Task: estimate the r²SCAN+rVV10 result for a C atom (bonded to H and 2 C, and to Ni of the surface; one of 2 alike) of intact adsorbed benzene on clean (010)-oriented NiSi surface (Pnma convention, b shorter than a and c) (surface concentration Γ = 0.89 nm⁻²) (remark: the thin slab distorts; the surface is metastable, as it has a lower form).
Answer: bond length C-H 1.08 Å, shortest bond length C-C 1.39 Å, longest bond length C-C 1.50 Å, bond length C-Ni (to the surface) 2.10 Å and height above the adsorbate-free surface's top heavy atom 2.1 Å